Simulation summary

formula; space group; theory; share of the lattice thermal conductivity that is tunnelling between modes at 300 K by the Boltzmann equation in r2SCAN+U [%]; mean width of the phonons, as a share of their frequency, at 300 K by the Boltzmann equation in r2SCAN+U [%]
NaV(HAsO4)(AsO4); Pc; Boltzmann equation in r2SCAN+U; 29.00; 4.00